{"compound": "amorphous SiO2 with 4.1 OH per nm²", "system": "band of the Si-O stretch of OH bonded to Si (mixed with the bend of OH bonded to Si; motion of the slab's own bonds; the lower in wavenumber of 2 such; one mode per cell) at the reacting site after the step O-H* + O-Ru(EtCp)* → (O)2Ru* + EtCpH (earlier: Ru(EtCp)(dmpd) binds at O-H and loses dmpd as Hdmpd; dmpd = 2,4-dimethylpentadienyl), 1.5 nm² cell", "method": "r2SCAN+rVV10", "remark": "one small patch, and a learned potential made the glass; the product may have lower forms", "mean length of the stretching bonds [Å]": 1.668, "Cartesian force constant between the bond's two atoms (along the bond) [eV/Å²]": 20.2, "share of the named motion in the band [%]": 46}